| crystal | space group | case | theory | remark | result |
|---|---|---|---|---|---|
| zinc-blende SiGe | F-43m | Ge-site B complexed with a Si vacancy, an ordered alloy, charge 0, spin 1/2, about Cs symmetry, nucleus: Si with 4 Ge at 2.40 to 2.41 Å, 6.08 Å from the atom with the most spin, mean of 2 alike | HSE06 | - | N↑ − N↓ in the atom's Voronoi cell 0.020 electrons; atomic s spin population ρs (PAW sphere) 0.001 electrons; p-projected spin magnetization within the atom's PAW sphere 0.007 electrons |
| beta-trisilicon tetranitride | - | Si-site Ti, charge -1, spin 1/2, about Cs symmetry, nucleus: Si with 4 N at 1.67 to 1.74 Å, 2.99 Å from the atom with the most spin, mean of 2 alike | HSE06 | - | N↑ − N↓ in the atom's Voronoi cell 0.007 electrons; atomic s spin population ρs (PAW sphere) 0.003 electrons; p-projected spin magnetization within the atom's PAW sphere 0.004 electrons |
| diamond cubic Si | Fd-3m | Au on Si's site next to interstitial F, charge +1, spin 1/2, about Cs symmetry, nucleus: Si with 3 Si at 2.33 to 2.36 Å and 1 Au at 2.44 Å, 4.18 Å from the atom with the most spin, mean of 2 alike | PBEsol on HSE06 geometries | - | N↑ − N↓ in the atom's Voronoi cell 0.062 electrons |
| monoclinic hafnium dioxide | P21/c | O-site F complexed with a H interstitial defect, charge +1, spin 1/2, on the O site with 3 Hf at a mean 2.08 Å, about C1 symmetry, nucleus: F with 3 Hf at 2.15 to 2.26 Å and 1 O at 2.47 Å, part of the defect, 3.9 Å from the atom with the most spin | PBEsol on HSE06 geometries | this charge is never the stable one | N↑ − N↓ in the atom's Voronoi cell 0.001 electrons |
| alpha-quartz silicon(IV) oxide | - | Si-site Cu, charge 0, spin 3/2, about C2 symmetry, nucleus: Si with 4 O at 1.61 Å, 5.84 Å from the atom with the most spin, mean of 2 alike | r²SCAN on HSE06 geometries | - | N↑ − N↓ in the atom's Voronoi cell 0.001 electrons |
| α-aluminium oxide | - | O-site C, charge 0, spin 1, about C2 symmetry, nucleus: Al with 5 O at 1.83 to 2.06 Å and 1 C at 2.09 Å, 2.09 Å from the atom with the most spin, mean of 2 alike | HSE06 | - | N↑ − N↓ in the atom's Voronoi cell 0.064 electrons; atomic s spin population ρs (PAW sphere) 0.009 electrons; p-projected spin magnetization within the atom's PAW sphere 0.021 electrons; Nd↑ − Nd↓ in the atom's PAW sphere 0.014 electrons |
| AlN (aluminium nitride) | - | N vacancy, charge +2, spin 1/2, about C3v symmetry, nucleus: Al with 4 N at 1.87 to 1.92 Å, 2.97 Å from the atom with the most spin, mean of 6 alike | DD-PBE0 on HSE06 geometries | - | N↑ − N↓ in the atom's Voronoi cell 0.003 electrons |
| ZnO (zinc monoxide) | - | Zn-site Au, charge 0, spin 1/2, about Cs symmetry, nucleus: Au with 3 O at 2.04 to 2.25 Å, part of the defect and with the most spin | PBEsol on HSE06 geometries | - | N↑ − N↓ in the atom's Voronoi cell 0.335 electrons |
| rutile SnO2 | P42/mnm | vacancy of O next to a vacancy of Sn, charge -1, spin 1/2, about C1 symmetry, nucleus: Sn with 6 O at 2.02 to 2.08 Å, 2.07 Å from the atom with the most spin | r²SCAN on HSE06 geometries | - | N↑ − N↓ in the atom's Voronoi cell -0.007 electrons |
| orthorhombic Si2N2O (disilicon dinitride oxide) | Cmc21 | antisite N on the O sublattice complexed with an O vacancy, charge 0, spin 1/2, about Cs symmetry, nucleus: Si with 1 O at 1.62 Å and 3 N at 1.72 to 1.73 Å, 3.85 Å from the atom with the most spin, mean of 2 alike | r²SCAN on HSE06 geometries | - | N↑ − N↓ in the atom's Voronoi cell 0.000 electrons |
| zinc-blende carborundum | - | N interstitial defect, 3C polytype, charge 0, spin 1/2, about C2v symmetry, nucleus: C with 4 Si at 1.85 to 1.89 Å, 2.79 Å from the atom with the most spin, mean of 4 alike | r²SCAN on HSE06 geometries | - | N↑ − N↓ in the atom's Voronoi cell 0.025 electrons |
| monoclinic InGaZnO4 (indium gallium zinc oxide) | P2/m | In-site Hf complexed with a native O interstitial, Ga and Zn ordered in rows, charge +2, spin 1/2, on the In site with 6 O at a mean 2.19 Å, about Cs symmetry, nucleus: Hf with 7 O at 2.04 to 2.30 Å, part of the defect, 2.3 Å from the atom with the most spin | HSE06 | - | N↑ − N↓ in the atom's Voronoi cell -0.005 electrons; Nd↑ − Nd↓ in the atom's PAW sphere -0.005 electrons |
| anatase TiO2 | I41/amd | Fe on Ti's site, charge -2, spin 2, about D2d symmetry, nucleus: Ti with 6 O at 1.87 to 2.02 Å, 3.02 Å from the atom with the most spin, mean of 4 alike | HSE06 | - | N↑ − N↓ in the atom's Voronoi cell -0.001 electrons; Nd↑ − Nd↓ in the atom's PAW sphere -0.002 electrons |